{"formula": "BaMgS₂", "sg": "P4/mmm", "xc": "PET-OMAD-S (machine-learned potential)", "remark": "doubtful: the cell and its end members may not have kept one structure", "E_mix (ref. MgS and BaS, both Fm3̄m) [meV per atom]": 344.2}
{"formula": "Ba3MgS4", "sg": "Pm-3m", "xc": "PET-OMAD-S (machine-learned potential)", "remark": "doubtful: the cell and its end members may not have kept one structure", "E_mix (ref. MgS and BaS, both Fm3̄m) [meV per atom]": 206.7}